First-principles data

1. gold tin antimonide Au₄SnSb (P1): r2SCAN volume per atom 22.3 Å^3/atom